Calculated properties

formula; space group; theory; result
La2Ir4GaGe3; P-4m2; TASK; calculated VBM–CBM gap 0.0 eV
BaMoSe3; P63/mmc; AM05; "DOS near EF (about ±0.2 eV) 0.448 states/eV per atom; spin polarization near EF 61.12 %; maximum local spin moment 1.140 Bohr magnetons"